Simulation summary

compound & symmetry & case & functional & energy above hull after full Na removal [meV/atom] \\
\hline
NaMn4O8 & C2/m & element: Na & r2SCAN & 71 \\
F$_{2}$MnNa$_{2}$O$_{4}$S & P$\bar{1}$ & element: Na & r2SCAN & 35 \\
NaMnB2O5 & C2/c & element: Na & r2SCAN & 87 \\
F$_{24}$MoNa$_{9}$Ni$_{3}$Sr$_{3}$ & P1 & element: Na & r2SCAN & 45 \\
Na2CoP2O7 & C2/c & element: Na & r2SCAN & 61 \\
Na2Ni(SO4)F2 & C2/m & element: Na & r2SCAN & 223 \\
As$_{2}$Mn$_{2}$Na$_{2}$O$_{9}$ & Cm & element: Na & r2SCAN+U & 164 \\
F$_{24}$MgNa$_{8}$Ni$_{4}$Sr$_{3}$ & P1 & element: Na & r2SCAN+U & 70 \\